At the harmonic transition-state theory on rev-vdW-DF2 level, the surface dissociation step HfHNF* + * → HfNF* + H* on Hf/N-terminated HfN(100) (remark: this method missed its lab check on barriers) shows a 200 °C forward rate constant, log10(k/s⁻¹) of 2.8, a 300 °C forward rate constant, log10(k/s⁻¹) of 4.7, a 400 °C forward rate constant, log10(k/s⁻¹) of 6.1 and a log10 of the reverse rate constant in s⁻¹ at 300 °C, per site at unit coverages of 9.3.